Simulation summary

Task: estimate the SevenNet-0 (machine-learned potential) result for Fe₂Co₄InGe (space group R3̄m).
Answer: wavenumber of the lowest-lying optical phonon at the Brillouin zone centre (negative if imaginary) 89.26 cm⁻¹

Experimentally, BeF2 (amorphous) has a refractive index of 1.275 (at 589 nm).
Q: What does PBEsol give for beta-quartz-type beryllium difluoride?
A: The wavenumber of the lowest-lying optical phonon at the Brillouin zone centre (negative if imaginary) is -45.92 cm⁻¹, the average electronic part of the relative permittivity is 1.758, the directionally averaged long-wavelength refractive index is 1.326 and the extraordinary minus ordinary refractive index is 0.002.

Q: What does PBE give for AlScSi₂O₇ (space group C2)?
A: The wavenumber of the lowest-lying optical phonon at the Brillouin zone centre (negative if imaginary) is 108.3 cm⁻¹.

Q: What does PET-OMat-S (machine-learned potential) give for InAlAsSb (space group Pmm2)?
A: The wavenumber of the lowest-lying optical phonon at the Brillouin zone centre (negative if imaginary) is 58.61 cm⁻¹.

Task: estimate the SevenNet-l3i5 (machine-learned potential) result for Ag₂Nb₈O₂₁ (space group C2/m).
Answer: wavenumber of the lowest-lying optical phonon at the Brillouin zone centre (negative if imaginary) 36.35 cm⁻¹

Task: estimate the PBE result for a sheet of ZrSe2 (+1.2% uniaxial strain along a shortest lattice vector).
Answer: wavenumber of the lowest-lying optical phonon at the Brillouin zone centre (negative if imaginary) 93.62 cm⁻¹

Task: estimate the MACE-MPA-0+D3(BJ) (machine-learned potential) result for Zr₃Ge₃N₈ (space group Imm2).
Answer: wavenumber of the lowest-lying optical phonon at the Brillouin zone centre (negative if imaginary) 73.99 cm⁻¹

Q: What does PET-OMAD-S (machine-learned potential) give for Pb₅C₄Ge (space group R3m)?
A: The wavenumber of the lowest-lying optical phonon at the Brillouin zone centre (negative if imaginary) is 23.10 cm⁻¹.

Task: estimate the PET-MAD-S 1.6 (machine-learned potential) result for ordered InSe₀.₁₂₅S₀.₅Te₀.₃₇₅ (space group Cmm2).
Answer: wavenumber of the lowest-lying optical phonon at the Brillouin zone centre (negative if imaginary) -41.54 cm⁻¹

Q: What does SevenNet-0 (machine-learned potential) give for Sn2SSe (space group P4/mmm) (-0.8% uniaxial strain along [100])?
A: The wavenumber of the lowest-lying optical phonon at the Brillouin zone centre (negative if imaginary) is -121.3 cm⁻¹.

Task: estimate the PBEsol result for In₂GaAs₃ (space group Imm2).
Answer: wavenumber of the lowest-lying optical phonon at the Brillouin zone centre (negative if imaginary) 50.23 cm⁻¹

Task: estimate the MACE-MPA-0 (machine-learned potential) result for Mg3B2Se6 (space group Pnnm).
Answer: wavenumber of the lowest-lying optical phonon at the Brillouin zone centre (negative if imaginary) 48.42 cm⁻¹

Task: estimate the PBE+D3(BJ) result for tetradymite-type Sb₂SeTe₂ (space group R3̄m) (uniaxial [112̄0] strain of +2.25%).
Answer: wavenumber of the lowest-lying optical phonon at the Brillouin zone centre (negative if imaginary) 48.66 cm⁻¹

Task: estimate the PBE result for TaNbC2 (space group R-3m) (-1.5% biaxial strain in the (0001) plane).
Answer: wavenumber of the lowest-lying optical phonon at the Brillouin zone centre (negative if imaginary) 99.33 cm⁻¹

Q: What does PBEsol give for OsRu3As8 (space group C2/m)?
A: The wavenumber of the lowest-lying optical phonon at the Brillouin zone centre (negative if imaginary) is 87.02 cm⁻¹.

Task: estimate the MACE-MPA-0 (machine-learned potential) result for Ga₄SnO₈ (space group C2/m).
Answer: wavenumber of the lowest-lying optical phonon at the Brillouin zone centre (negative if imaginary) 95.30 cm⁻¹

Q: What does PBEsol give for Y₂AlBN₄ (space group Pm)?
A: The wavenumber of the lowest-lying optical phonon at the Brillouin zone centre (negative if imaginary) is -617.3 cm⁻¹.

Q: What does MACE-MPA-0+D3(BJ) (machine-learned potential) give for CdAl₂Te₄ (space group Fd3̄m)?
A: The wavenumber of the lowest-lying optical phonon at the Brillouin zone centre (negative if imaginary) is 40.11 cm⁻¹.

Task: estimate the PET-OMAD-S (machine-learned potential) result for CaGaGeH (space group P3m1) (biaxially strained by +1% in the (0001) plane).
Answer: wavenumber of the lowest-lying optical phonon at the Brillouin zone centre (negative if imaginary) 141.8 cm⁻¹

Task: estimate the PBEsol result for L10 FeNi (space group P4/mmm) (-1% biaxial strain in the (001) plane).
Answer: wavenumber of the lowest-lying optical phonon at the Brillouin zone centre (negative if imaginary) 211.3 cm⁻¹

Task: estimate the SevenNet-0+D3(BJ) (machine-learned potential) result for ordered TiNCl₀.₅Br₀.₅ (space group Pmm2).
Answer: wavenumber of the lowest-lying optical phonon at the Brillouin zone centre (negative if imaginary) 59.48 cm⁻¹

Task: estimate the PET-OMat-S (machine-learned potential) result for HfTaSi (space group Pnma).
Answer: wavenumber of the lowest-lying optical phonon at the Brillouin zone centre (negative if imaginary) 86.50 cm⁻¹

Task: estimate the PBE result for LiBiSe₂ (space group P4mm).
Answer: wavenumber of the lowest-lying optical phonon at the Brillouin zone centre (negative if imaginary) 48.40 cm⁻¹

Q: What does PET-OMat-S (machine-learned potential) give for K3Cd2Cl7 (space group I4/mmm)?
A: The wavenumber of the lowest-lying optical phonon at the Brillouin zone centre (negative if imaginary) is -30.66 cm⁻¹.